Calculations on IrGd<sub>2</sub>O<sub>6</sub> (P321, #150) with DFT-r2SCAN yield a formation energy from the elements of -2.42 eV/atom.

With DFT-r2SCAN, we obtain for TiLa<sub>23</sub> (P6<sub>3</sub>/mcm, #193) a formation energy from the elements of 0.03 eV/atom.

With DFT-r2SCAN, we obtain for CuIrGe<sub>2</sub> (Pnnm, #58) a formation energy from the elements of -0.15 eV/atom.

With DFT-r2SCAN, we obtain for Mn<sub>5</sub>CrN<sub>2</sub> (Cmmm, #65) a formation energy from the elements of -0.35 eV/atom.

Calculations on Zn<sub>3</sub>Mg<sub>4</sub>O<sub>7</sub> (C2/m, #12) with DFT-r2SCAN yield a formation energy from the elements of -2.36 eV/atom.

Calculations on IrNi<sub>3</sub>As<sub>4</sub>S<sub>4</sub> (P1, #1) with OFR2 yield a formation energy from the elements of -0.44 eV/atom.

With DFT-HSE06, we obtain for lanthanum orthotantalate (LaTaO<sub>4</sub>) (Cmc2<sub>1</sub>, #36) a formation energy from the elements of -3.35 eV/atom.

With r²SCAN+rVV10, we obtain for IrBiSe (Pmn2<sub>1</sub>, #31) a formation energy from the elements of -0.29 eV/atom.

With DFT-r2SCAN, we obtain for SnF<sub>3</sub> (Fm-3m, #225) a formation energy from the elements of -2.57 eV/atom.

Calculations on ScFeCo (Imma) with DFT-r2SCAN yield a formation energy from the elements of -0.27 eV/atom.

With r²SCAN+rVV10, we obtain for AlPd<sub>5</sub>Na<sub>2</sub>I<sub>2</sub>Cl<sub>2</sub> (I4/mmm, #139) a formation energy from the elements of -0.84 eV/atom.

Calculations on ordered CoRuGa<sub>0.5</sub>Al<sub>1.5</sub> (P4/nmm, #129) with DFT-r2SCAN yield a formation energy from the elements of -0.55 eV/atom.

Calculations on BeCdF<sub>4</sub> (I4<sub>1</sub>/amd, #141) with DFT-r2SCAN yield a formation energy from the elements of -3.00 eV/atom.

With DFT-r2SCAN, we obtain for Hf<sub>2</sub>BO<sub>8</sub>P (I-4, #82) a formation energy from the elements of -3.00 eV/atom.

Calculations on ZnCuNaTe<sub>2</sub> (P3m1, #156) with SCAN yield a formation energy from the elements of -0.49 eV/atom.

Calculations on Mg<sub>7</sub>Dy<sub>4</sub>Ge<sub>6</sub> (C2/m, #12) with DFT-r2SCAN yield a formation energy from the elements of -0.61 eV/atom.